Computed values

Al(N(CH3)2)Cl2 adsorbed on Al-terminated Ni2Al3(10-11)
functional: r²SCAN+rVV10//rev-vdW-DF2
remark: the same calculation in rev-vdW-DF2 missed its lab check
ΔE_ads (negative for stable adsorption): -3.03 eV
E_form (ref. Al(s), CH₄(g), NH₃(g), HCl(g), H₂(g)): -3.41 eV

non-crystalline In–Ga–Zn oxide with [In]:[Ga]:[Zn] = 4:1:1, Ga atom (bonded to 4 O at 1.84 to 1.90 Å), defect-free, melt-quenched sample 6
functional: LAK on r²SCAN geometries
remark: such values missed their lab check; a learned potential made the glass
gallium-71 quadrupolar coupling C_Q: 17.8 MHz

clean GaN(101̄0), band of the O-H stretch of weakly hydrogen-bonded OH bonded to Ga (one mode per cell) at the reacting site after the step H2O(g) → OH* + H* (at two bonded surface atoms (bare Ga and bare N)), A_cell = 1.3 nm²
functional: GGA-PBEsol
remark: not checked against measurements; the product may have lower forms
IR intensity per cell from the dynamic dipole normal to the surface: 0.3 km/mol

monoclinic hafnium oxide [P2₁/c], Al_Hf-Cuᵢ associate, charge +3, spin 1/2, about C1 symmetry, nucleus: O with 3 Hf at 2.05 to 2.14 Å, 2.53 Å from the atom with the most spin
functional: DD-PBE0 on HSE06 geometries
¹⁷O hyperfine coupling (Axx + Ayy + Azz)/3: -18.7 MHz
uniaxial hyperfine constant b of the oxygen-17 nucleus (A∥ = a + 2b): -21.2 MHz
¹⁷O NQCC: -1.32 MHz
spin density integrated over the atom's Voronoi cell: 0.124 electrons

Ge(111), with one H on each top Ge atom, reaction Ge-H* + WF6 → Ge-WF5* + HF (ligand exchange on a hydrogen-ended surface), lateral cell area of 1.25 nm²
functional: HSE06-D3(BJ)//r²SCAN+rVV10
remark: not checked against measurements
transition-state energy relative to the separated reactants: 1.34 eV
reverse reaction barrier relative to the adsorbed product state: 0.81 eV

non-crystalline In–Ga–Zn oxide with [In]:[Ga]:[Zn] = 2:1:3, O atom (bonded to 1 In and 2 Zn; to 1 In and 3 Zn without the defect; 2.70 Å from the defect) at interstitial H (charge -1; as H on metal; nearest metals Zn at 1.6 Å, Zn at 1.7 Å, Zn at 2.8 Å, Zn at 2.8 Å and Ga at 3.0 Å)
functional: LAK on r²SCAN geometries
remark: such values missed their lab check; a learned potential made the glass; usually not the lowest form at this charge
¹⁷O QCC (C_Q): 3.69 MHz

short-circuited capacitor of tetragonal P4mm BaTiO₃(001) with VN(001) electrodes, 16 cation planes thick, ending in TiO2 below and BaO above, rock-salt VN strained to fit the film, abrupt single-domain model, polarized toward the top interface, at the interface that the polarization points away from
functional: r²SCAN+rVV10
remark: not checked against measurements
interfacial Ti–V contact density (Ti in the film, V in the electrode): 25.4 per nm²
minimum d(Ti–V) across the interface (film Ti, electrode V): 2.94 Å
average Ti(film)–V(electrode) bond length: 2.94 Å

bare β-Si3N4(0001), C atom (bonded to 3 H and C; one of 4 alike) of intact adsorbed Zr(NEtMe)4, coverage 0.67 per nm²
functional: HSE06 ΔSCF on r²SCAN+rVV10 geometries
remark: not checked against measurements; the surface is metastable, as it has a lower form; partly dissociated, with a bond stretched by over 18%
shift in C 1s core-electron binding energy from that of C bonded to 3 H and C in gas-phase Zr(NEtMe)4: 0.36 eV

As dangling-bond centre with one As, one Ga and one In neighbour near the interface of Al₂O₃ and As-terminated In₀.₅Ga₀.₅As(001), 1.4 Å into the In0.5Ga0.5As from interface 2, the lower As-terminated (001) face of In0.5Ga0.5As against Al2O3, total charge 0, reaction: As-H → H in one of that atom's back bonds
functional: HISS
remark: one path at one site in one model; the bonds that change differ from those named; the reactants have a lower arrangement; not checked against measurements
forward barrier height: 0.83 eV
energy of the final state relative to the initial state: -0.84 eV

indium zinc oxide (amorphous, 1 In per 2 Zn), O atom (bonded to 1 In and 3 Zn; 3.12 Å from the defect) at an O vacancy holding one H (charge +1; as H on metal; the missing O was bonded to 5 Zn; nearest metals Zn at 1.9 Å, Zn at 2.0 Å, Zn at 2.1 Å, Zn at 2.4 Å and Zn at 2.5 Å)
functional: HSE06 on r²SCAN geometries
remark: such values missed their lab check; a learned potential made the glass
¹⁷O QCC (C_Q): 3.17 MHz

otherwise clean GaN(10-10), with one In atom in the nearest like top site that isn't bonded to the site, reaction CH3* + H* → CH4(g) (recombinative desorption) at two bonded surface atoms (Ga-CH3 and N-H), 1.32 nm² cell
functional: rev-vdW-DF2//r²SCAN+rVV10
remark: not checked against measurements
reaction energy to the separated products: 1.48 eV
ΔE_rxn (adsorbed products, before desorption): 1.28 eV
desorption energy of the gaseous product: 0.19 eV

non-crystalline In–Ga–Zn oxide with [In]:[Ga]:[Zn] = 2:3:1, O atom (bonded to 2 In and 1 Ga; 3.11 Å from the defect) at interstitial H (charge +1; as a hydroxyl; nearest metals Ga at 2.6 Å, In at 2.7 Å, In at 2.7 Å, Zn at 3.2 Å and Ga at 3.2 Å)
functional: r²SCAN
remark: such values missed their lab check; a learned potential made the glass; includes a lasting rearrangement of the glass
¹⁷O QCC (C_Q): 5.22 MHz
EFG asymmetry parameter η: 0.17

gallium zinc oxide (amorphous, 5 Ga per 1 Zn), O atom (bonded to 1 Ga and 2 Zn; 3.92 Å from the defect) at interstitial H (charge +1; as a hydroxyl; nearest metals Ga at 2.3 Å, Zn at 2.3 Å, Ga at 2.6 Å, Ga at 2.7 Å and Ga at 2.8 Å)
functional: r²SCAN
remark: such values missed their lab check; a learned potential made the glass; includes a lasting rearrangement of the glass
¹⁷O QCC (C_Q): 5.35 MHz
EFG asymmetry parameter η: 0.34

V_O defect in the interface region of a-La₂O₃ on a-SiO₂, 4.0 Å deep in the a-La₂O₃ layer measured from interface 2, bonded to 4 La
functional: HSE
remark: one site in one model; not converged with the cell's size; this method missed its lab check
Hubbard U of the defect level, U_eff, with q = 0 as the middle charge state: 0.47 eV
Hubbard U of the defect level, U_eff, with q = -1 as the middle charge state: 0.15 eV

the reaction SiH3N(CH3)2* → N(CH3)2* + SiH3* on Si-terminated tetragonal MoSi2(112) precovered with 1.8 C6H6 per nm², 1.65 nm² cell
functional: rev-vdW-DF2
remark: this method missed its lab check on clean surfaces' barriers; the barrier may be too high, as the path starts above the reactants' lowest state; the surface itself rearranges; any barrier to entering the layer is left out
transition-state energy referenced to the vapor-phase reactant: 0.25 eV

BN [F-43m], cleavage on the (100) plane, cut between atomic planes 0.90 Å apart, with B outermost on one side and N on the other
functional: HSE06 on r²SCAN geometries
remark: not checked against measurements; may depend on the slab's thickness
Griffith work of fracture after relaxation in a 1×1 in-plane cell (both fracture surfaces together): 19.21 J/m2